DFT results

bixbyite indium oxide (Ia-3, #206), complex formed by a molybdenum substitutional on indium and a carbon substitutional on oxygen (Mo_{In}–C_{O}), most stable geometry for each charge state
functional: HSE06 hybrid DFT
remark: an unsure charge correction; its two charges lie on unlike sites or axes; not checked against measurements
dε(+3/+1)/dP, referenced to the VBM: -22 meV/GPa
shift per unit pressure of the (+3/+1) trap depth measured from the conduction band edge, EC − ET: 59 meV/GPa

rhombohedral lanthanum aluminate (R-3c, #167), complex formed by a silicon substitutional on aluminum and a magnesium substitutional on aluminum (Si_{Al}–Mg_{Al}), most stable geometry for each charge state
functional: DD-r²SCAN
remark: rough, as the host's stress is far from linear; not checked against measurements
dε(+1/0)/dP, referenced to the VBM: -5 meV/GPa
shift per unit pressure of the (+1/0) trap depth measured from the conduction band edge, EC − ET: -3 meV/GPa